| Crystal | System | Method | Remark | Electronic reaction energy [eV] | Reaction free energy with each gas at 1 bar (200 °C) [eV] | Reaction free energy with each gas at 1 bar (300 °C) [eV] | Reaction free energy with each gas at 1 bar (400 °C) [eV] |
|---|---|---|---|---|---|---|---|
| TiSi2(s) formation via TiI4(g) + 6 SiHCl3(g) → TiSi2(s) + 4 SiCl3I(g) + 6 HCl(g) | - | RPBE//rev-vdW-DF2 | this method missed its lab check, putting depositions too far uphill | 5.20 | 3.42 | 3.07 | 2.72 |
| reaction Ru(acac)2(CO)2(g) + 2 Al(CH3)3(g) → Ru(s) + 2 Al(acac)(CH3)2(g) + CH3CCH(g) + HCHO(g) + 1/2 O2(g) | acac: acetylacetonate | r²SCAN+rVV10//rev-vdW-DF2 | this method missed its lab check, putting depositions too far uphill | 0.59 | -0.34 | -0.52 | -0.70 |
| reaction Ir(acac)3(g) + 9 O3(g) → Ir(s) + 15 CO(g) + 21/2 H2(g) + 9 O2(g) | acac: acetylacetonate | rev-vdW-DF2 | this method missed its lab check, putting depositions too far uphill | -9.65 | -29.58 | -33.13 | -36.67 |
| reaction NiCp(NO)(g) + 5/2 N2H4(g) → Ni(s) + 5 HCN(g) + 5 H2(g) + NO(g) | - | RPBE//rev-vdW-DF2 | this method missed its lab check, putting depositions too far uphill | 5.47 | -1.10 | -2.17 | -3.25 |